First-principles data

[r2SCAN, harmonic] Sr2O(CN2) (space group #166): r2SCAN-calculated lowest optical vibrational frequency at Γ (minus sign for imaginary modes) = 75 cm-1, frequency of the top phonon branch at Γ at the r2SCAN level, ignoring LO-TO splitting = 2135 cm-1, lowest r2SCAN vibrational frequency among modes that double the unit cell (negative for an imaginary mode) = 18 cm-1, wavenumber of the largest imaginary mode at the r²SCAN level (written as negative, 0 if absent) = 0 cm-1, highest lattice vibrational frequency from the r2SCAN meta-GGA = 2219 cm-1, r²SCAN mean phonon frequency = 419 cm-1
[r2SCAN, harmonic] Ruddlesden-Popper Sr3Mo2O7: r2SCAN-calculated lowest optical vibrational frequency at Γ (minus sign for imaginary modes) = 82 cm-1, frequency of the top phonon branch at Γ at the r2SCAN level, ignoring LO-TO splitting = 652 cm-1, lowest r2SCAN vibrational frequency among modes that double the unit cell (negative for an imaginary mode) = -11 cm-1, highest lattice vibrational frequency from the r2SCAN meta-GGA = 683 cm-1
[r2SCAN, harmonic] Li3MoO4 (space group P-1): r2SCAN-calculated lowest optical vibrational frequency at Γ (minus sign for imaginary modes) = 156 cm-1, frequency of the top phonon branch at Γ at the r2SCAN level, ignoring LO-TO splitting = 802 cm-1, lowest r2SCAN vibrational frequency among modes that double the unit cell (negative for an imaginary mode) = 74 cm-1, wavenumber of the largest imaginary mode at the r²SCAN level (written as negative, 0 if absent) = 0 cm-1, highest lattice vibrational frequency from the r2SCAN meta-GGA = 848 cm-1, r²SCAN mean phonon frequency = 391 cm-1
[r2SCAN, harmonic] MgCN2 (space group R-3m): r2SCAN-calculated lowest optical vibrational frequency at Γ (minus sign for imaginary modes) = 260 cm-1, frequency of the top phonon branch at Γ at the r2SCAN level, ignoring LO-TO splitting = 2140 cm-1, lowest r2SCAN vibrational frequency among modes that double the unit cell (negative for an imaginary mode) = 38 cm-1, wavenumber of the largest imaginary mode at the r²SCAN level (written as negative, 0 if absent) = 0 cm-1, highest lattice vibrational frequency from the r2SCAN meta-GGA = 2286 cm-1, r²SCAN mean phonon frequency = 598 cm-1